Simulation summary

## polar orthorhombic (Pca21) ZrO2 with Ca on 3.12% of the cation sites and compensating vacancies on 1.56% of the O sites, (111) film at +2% biaxial strain, one quasi-random Zr31CaO63 cell, single domain, axis 1 the long one and 3 along the polarization as counted from fluorite
DFT (LDA) results
remark: not checked against measurements
effective d33 of a film clamped by its substrate, along the film normal: 4.50 pm/V

## Ti in place of one Co atom 4.0 Å below the ferromagnetic Co(0001) surface
rev-vdW-DF2 results
remark: this method missed its lab check on pure metals
E_f(Ti_Co) vs. solid Ti and FM bulk Co: -0.65 eV